Simulation summary

[r²SCAN+SOC] C3H10NO5P (P2_1/c): valence-band spin splitting = 0.00 meV, coefficient α of the SOC-induced valence-band spin splitting = 0.00 eV Å, conduction-electron spin splitting = 0.00 meV, spin-splitting strength α in the conduction band = 0.00 eV Å